First-principles data

Crystal & Case & Method & Remark & Reaction energy of the ligand's uptake [eV] \\
\hline
am-HfO₂ with 6.7 F per nm² of surface & reaction Hf* + F* + Hacac(g) → Hf(acac)* + HF(g) at a top Hf atom (originally bonded to 5 F and 1 O), surface unit cell of 1.19 nm² & rev-vdW-DF2//r2SCAN+rVV10 & not checked against measurements; a state may be metastable; one patch of a glass that a learned potential made; the surface is metastable, as it has a lower form & -0.33 \\
amorphous-state HfOF₂ & reaction Hf(hfac)2* + F* + Hhfac(g) → Hf(hfac)3* + HF(g) at a top Hf atom (originally bonded to 6 F), surface unit cell of 1.39 nm² & rev-vdW-DF2//r2SCAN+rVV10 & not checked against measurements; a state may be metastable; crowded by its periodic images; one site of one small amorphous model & 0.54 \\
ZnF₂ (110) surface & reaction Zn(NMe2)* + F* + HNMe2(g) → Zn(NMe2)2* + HF(g) at a top Zn atom (originally bonded to 5 F), surface unit cell of 1.65 nm² & HSE06-D3(BJ)//r2SCAN+rVV10 & not checked against measurements; a state may be metastable & 0.73 \\
β-ZrF4(-111) & reaction ZrCl2* + F* + SiCl4(g) → ZrCl3* + SiFCl3(g) at a top Zr atom (originally bonded to 6 F), 1.80 nm² cell & RPBE//r2SCAN+rVV10 & not checked against measurements; a state may be metastable & 0.16 \\
F-terminated bixbyite Y₂O₃(111) (3.1 F nm⁻²) & reaction Y(CH3)* + F* + Al(CH3)3(g) → Y(CH3)2* + AlF(CH3)2(g) at a top Y atom (originally bonded to 3 O and 3 F), surface unit cell of 1.94 nm² & rev-vdW-DF2//r2SCAN+rVV10 & not checked against measurements; a state may be metastable & 0.90 \\
InF3(01-12) & reaction In(hfac)* + F* + Hhfac(g) → In(hfac)2* + HF(g) at a top In atom (originally bonded to 6 F), 1.17 nm² cell & HSE06-D3(BJ)//r2SCAN+rVV10 & not checked against measurements; a state may be metastable; crowded by its periodic images & 0.61 \\
amorphous-state AlF₃ & reaction Al* + F* + HCl(g) → AlCl* + HF(g) at a top Al atom (originally bonded to 5 F), surface unit cell of 1.39 nm² & r2SCAN+rVV10 & not checked against measurements; one site of one small amorphous model & 0.33 \\
pristine monoclinic HfO₂(1̄11) & reaction Hf(OCH3)3* + CH3OH(g) → Hf(OCH3)4* + H* (on O) at a top Hf atom (originally bonded to 6 O), surface unit cell of 1.31 nm² & RPBE//r2SCAN+rVV10 & not checked against measurements; a state may be metastable & 0.33 \\
anatase TiO₂(101) fluorinated to 10.3 F per nm² & reaction Ti(acac)3* + F* + Sn(acac)2(g) → Ti(acac)4* + SnF(acac)(g) at a top Ti atom (originally bonded to 4 O and 2 F), surface unit cell of 1.16 nm² & RPBE//r2SCAN+rVV10 & not checked against measurements; a state may be metastable; crowded by its periodic images & 0.43 \\
F-terminated bixbyite In₂O₃(111) (3.4 F nm⁻²) & reaction InH2* + F* + H2(g) → InH3* + HF(g) at a top In atom (originally bonded to 3 O and 3 F), surface unit cell of 1.78 nm² & r2SCAN+rVV10 & not checked against measurements; a state may be metastable & 1.65 \\
unmodified α-Al₂O₃(0001) surface & reaction Al* + HCOOH(g) → Al(HCOO)* + H* (on O) at a top Al atom (originally bonded to 3 O), surface unit cell of 1.37 nm² & r2SCAN+rVV10 & not checked against measurements & -2.55 \\
HfF4(100) & reaction Hf(OCH3)3* + F* + Si(CH3)3(OCH3)(g) → Hf(OCH3)4* + SiF(CH3)3(g) at a top Hf atom (originally bonded to 6 F), 1.52 nm² cell & HSE06-D3(BJ)//r2SCAN+rVV10 & not checked against measurements; a state may be metastable & 0.03 \\
NiCl2(10-14) & reaction Ni(OiPr)* + Cl* + iPrOH(g) → Ni(OiPr)2* + HCl(g) at a top Ni atom (originally bonded to 5 Cl), 1.44 nm² cell & RPBE//r2SCAN+rVV10 & not checked against measurements & 1.19 \\
five-coordinate site of ScF₃(100) & reaction Sc* + F* + SiI4(g) → ScI* + SiFI3(g) at a top Sc atom (originally bonded to 5 F), surface unit cell of 1.62 nm² & rev-vdW-DF2//r2SCAN+rVV10 & not checked against measurements & -0.37 \\
clean rutile SnO₂(110) surface & reaction Sn* + CH3OH(g) → Sn(OCH3)* + H* (on O) at a top Sn atom (originally bonded to 5 O), surface unit cell of 1.29 nm² & r2SCAN+rVV10 & not checked against measurements; sensitive to the slab's thickness & -2.07 \\
LaF₃ (0001) surface & reaction La* + F* + H2O(g) → La(OH)* + HF(g) at a top La atom (originally bonded to 9 F), surface unit cell of 1.33 nm² & r2SCAN+rVV10 & not checked against measurements & 0.63 \\
hexagonal La₂O₃(0001) with no adsorbed species & reaction La(acac)* + Hacac(g) → La(acac)2* + H* (on O) at a top La atom (originally bonded to 6 O), surface unit cell of 1.20 nm² & HSE06-D3(BJ)//r2SCAN+rVV10 & not checked against measurements; crowded by its periodic images & -2.35 \\
SnF4(001) & reaction SnCl3* + F* + HCl(g) → SnCl4* + HF(g) at a top Sn atom (originally bonded to 6 F), 1.65 nm² cell & HSE06-D3(BJ)//r2SCAN+rVV10 & not checked against measurements; a state may be metastable & 0.20 \\
MgF₂ (110) surface & reaction Mg* + F* + CH4(g) → Mg(CH3)* + HF(g) at a top Mg atom (originally bonded to 5 F), surface unit cell of 1.58 nm² & ωB97M-V//r2SCAN+rVV10 & not checked against measurements; a state may be metastable & 3.50 \\
fluorinated wurtzite ZnO (101̄0) surface with an F coverage of 11.9 nm⁻² & reaction Zn* + TMEDA(g) → Zn(TMEDA)* (TMEDA = tetramethylethylenediamine) at a top Zn atom (originally bonded to 4 F and 1 O), surface unit cell of 1.34 nm² & ωB97M-V//r2SCAN+rVV10 & not checked against measurements; a state may be metastable; the surface is metastable, as it has a lower form & -2.15 \\
am-SiO₂ with 4.1 F per nm² of surface & reaction Si* + F* + HI(g) → SiI* + HF(g) at a top Si atom (originally bonded to 3 O and 1 F), surface unit cell of 1.45 nm² & RPBE//r2SCAN+rVV10 & not checked against measurements; one patch of a glass that a learned potential made & 0.73 \\
CuI (110) surface & reaction Cu* + TMEDA(g) → Cu(TMEDA)* (TMEDA = tetramethylethylenediamine) at a top Cu atom (originally bonded to 3 I), surface unit cell of 1.52 nm² & HSE06-D3(BJ)//r2SCAN+rVV10 & not checked against measurements; includes a rearrangement of the surface & -1.06 \\
clean MgO(100) & reaction Mg(Me2amd)* + H(Me2amd)(g) → Mg(Me2amd)2* + H* (on O) (Me2amd = N,N'-dimethylacetamidinate) at a top Mg atom (originally bonded to 5 O), surface unit cell of 1.41 nm² & HSE06-D3(BJ)//r2SCAN+rVV10 & not checked against measurements; a state may be metastable & -0.32 \\
five-coordinate site of GaF₃(011̄2) & reaction Ga(NMe2)* + F* + Ga(NMe2)3(g) → Ga(NMe2)2* + GaF(NMe2)2(g) at a top Ga atom (originally bonded to 5 F), surface unit cell of 2.01 nm² & RPBE//r2SCAN+rVV10 & not checked against measurements; a state may be metastable; a structure isn't fully relaxed; its electronic state is in doubt & -1.13 \\
amorphous-state HfF₄ & reaction Hf* + F* + Sn(acac)2(g) → Hf(acac)* + SnF(acac)(g) at a top Hf atom (originally bonded to 6 F), surface unit cell of 1.39 nm² & HSE06-D3(BJ)//r2SCAN+rVV10 & not checked against measurements; one site of one small amorphous model & -1.22 \\
NiF₂ (110) surface & reaction Ni* + F* + Al(CH3)3(g) → Ni(CH3)* + AlF(CH3)2(g) at a top Ni atom (originally bonded to 5 F), surface unit cell of 1.20 nm² & RPBE//r2SCAN+rVV10 & not checked against measurements & -0.06 \\
δ-ZnCl₂ (100) slab & reaction Zn* + Cl* + Hacac(g) → Zn(acac)* + HCl(g) at a top Zn atom (originally bonded to 4 Cl), surface unit cell of 1.82 nm² & ωB97M-V//r2SCAN+rVV10 & not checked against measurements & 0.23 \\